Computed values

rhombohedral Pt$_{3}$TeSe$_{5}$ in R3, #146 was studied in PET-OMat-S (machine-learned potential) (remark: doubtful: it includes the strain energy of another functional's geometry), where its formation energy equals -0.39 eV/atom.